Calculated properties

formula; space group; system; theory; remark; result
trigonal Zn3In2Te6; P3m1; Hg_In (4-fold site), 1 of 6 replaced; r2SCAN; doubtful: the moment doesn't fit the electron count, so bands are partly filled on this k-mesh; "total magnetic moment per cell 0.556 Bohr magnetons; maximum atom-resolved spin moment 0.053 Bohr magnetons"
trigonal ordered In0.5Al0.25Ga0.25Te; P3m1; Si_Al, 1 of 4 replaced; rev-vdW-DF2; doubtful: the moment doesn't fit the electron count, so bands are partly filled on this k-mesh; "total magnetic moment per cell 0.731 Bohr magnetons; maximum atom-resolved spin moment 0.099 Bohr magnetons"
β-Ge3N4; -; neutral V_N (site 1 of 2), calculated in a cell of 28 atoms; r2SCAN; -; "total magnetic moment per cell 1 Bohr magnetons; maximum atom-resolved spin moment 0.136 Bohr magnetons"
orthorhombic CsCNS; Pnma; B_C, 1 of 8 replaced; r2SCAN; -; "total magnetic moment per cell 1 Bohr magnetons; maximum atom-resolved spin moment 0.288 Bohr magnetons"
rhombohedral ordered In0.5Al1.5O3; R3; neutral V_Al (site 2 of 3), calculated in a cell of 40 atoms; PBEsol; -; "total magnetic moment per cell 2.999 Bohr magnetons; maximum atom-resolved spin moment 0.301 Bohr magnetons"
Si3H; -; neutral V_Si (site 3 of 3) in a sheet, calculated in a cell of 32 atoms; vdW-DF2; doubtful; "total magnetic moment per cell 0.147 Bohr magnetons; maximum atom-resolved spin moment 0.026 Bohr magnetons"
rhombohedral LiPt2S3; R-3m; Co_Pt (4-fold site), x_Co = 25%; PBEsol; -; "total magnetic moment per cell 1 Bohr magnetons; maximum atom-resolved spin moment 0.916 Bohr magnetons"
monoclinic B3Al2P5; Cm; Zn_Al (site 1 of 2), 1 of 6 replaced; mBJ; doubtful; "total magnetic moment per cell 0.064 Bohr magnetons; maximum atom-resolved spin moment 0.011 Bohr magnetons"
ZnSiO3; R32; Al substituting for Si, 1 in 8; LDA; doubtful; "total magnetic moment per cell 0.254 Bohr magnetons; maximum atom-resolved spin moment 0.019 Bohr magnetons"
GaS; -; neutral V_Ga in a sheet, calculated in a cell of 36 atoms; PBE; -; "total magnetic moment per cell 0.999 Bohr magnetons; maximum atom-resolved spin moment 0.288 Bohr magnetons"
orthorhombic ZrO2; Pca2_1; Nb_Zr, 1 of 8 replaced; LDA; -; "total magnetic moment per cell 1 Bohr magnetons; maximum atom-resolved spin moment 0.583 Bohr magnetons"
tetragonal ordered Ge0.5Si2.5N4; I-4; neutral V_Si (site 1 of 2), calculated in a cell of 28 atoms; PBE; -; total magnetic moment per cell 4 Bohr magnetons
orthorhombic CaMgF4; Cmmm; Li_Mg, 1 of 4 replaced; PBE+D3(BJ); doubtful; "total magnetic moment per cell 0.000 Bohr magnetons; maximum atom-resolved spin moment 0.000 Bohr magnetons"
trigonal ordered Zr0.5Ti0.5S2; P-3m1; neutral V_Zr, calculated in a cell of 24 atoms; PBE+D3(BJ); doubtful: the moment doesn't fit the electron count, so bands are partly filled on this k-mesh; "total magnetic moment per cell 2.139 Bohr magnetons; maximum atom-resolved spin moment 0.197 Bohr magnetons"
Si3Ge2Sn; P3m1; As substituting for Ge (site 1 of 2), 12.5% As; PBEsol; doubtful; "total magnetic moment per cell 0.258 Bohr magnetons; maximum atom-resolved spin moment 0.007 Bohr magnetons"
Ge3Si3N8; P-6; C substituting for N (next to 1 Ge and 2 Si), 1 in 24; WC; -; "total magnetic moment per cell 1 Bohr magnetons; maximum atom-resolved spin moment 0.237 Bohr magnetons"
trigonal ordered Cd0.5Zn0.5O; P3m1; N_O (site 2 of 8), x_N = 12.5%; SCAN; doubtful: the moment doesn't fit the electron count, so bands are partly filled on this k-mesh; "total magnetic moment per cell 0.763 Bohr magnetons; maximum atom-resolved spin moment 0.428 Bohr magnetons"
monoclinic ordered AlAs0.25Sb0.75; Cm; neutral V_Al (site 4 of 4), calculated in a cell of 32 atoms; revTPSS; doubtful; "total magnetic moment per cell 0.154 Bohr magnetons; maximum atom-resolved spin moment 0.027 Bohr magnetons"
monoclinic ordered Ga0.8Al0.2Sb; Cm; neutral V_Sb (site 5 of 5), calculated in a cell of 30 atoms; LDA; doubtful; "total magnetic moment per cell 0.001 Bohr magnetons; maximum atom-resolved spin moment 0.000 Bohr magnetons"
tetragonal BaZrO3; I4/mcm; La_Zr, 1 of 6 replaced; PBEsol; -; "total magnetic moment per cell 0.956 Bohr magnetons; maximum atom-resolved spin moment 0.165 Bohr magnetons"
monoclinic ordered Ga0.5Al0.5As0.75Sb0.25; C2; Si_As (site 1 of 2), 1 of 12 replaced; PBE+D3(BJ); doubtful; "total magnetic moment per cell 0.000 Bohr magnetons; maximum atom-resolved spin moment 0.000 Bohr magnetons"
trigonal K2Sb2Al2O7; P-3m1; Si_Sb, 1 of 4 replaced; PBE; -; "total magnetic moment per cell 1 Bohr magnetons; maximum atom-resolved spin moment 0.087 Bohr magnetons"
Mg2Zn3O5; R3m; N substituting for O (site 4 of 5), 20% N; PBEsol+U; doubtful; "total magnetic moment per cell 0.169 Bohr magnetons; maximum atom-resolved spin moment 0.096 Bohr magnetons"
rhombohedral ordered Mg0.5Zn0.5SnO3; R3; Cu_Zn, 1 of 4 replaced; r2SCAN; -; "total magnetic moment per cell 1 Bohr magnetons; maximum atom-resolved spin moment 0.683 Bohr magnetons"